With r²SCAN+U, we obtain for LiAgCoCl$_6$ (C2/c) an electrons per atom (filled shells, Ag 4d) of 9.5, a band centre from the Fermi level (filled shells, Ag 4d) of -3.54 eV, an electrons per atom (filled shells, Co 3d) of 7.2, a band centre from the Fermi level (filled shells, Co 3d) of -3.43 eV, an electrons per atom (filled shells, Cl 3p) of 5.5 and a band centre from the Fermi level (filled shells, Cl 3p) of -2.05 eV.
With r²SCAN, we obtain for Sc$_3$Ni$_4$Ge$_2$Si$_2$ (Immm) an interband ε2 (0.5 eV) of 30, an interband ε2 (0.75 eV) of 18, an interband ε2 (1 eV) of 19, an interband ε2 (1.25 eV) of 23, an interband ε2 (1.5 eV) of 23 and an interband ε2 (2 eV) of 19.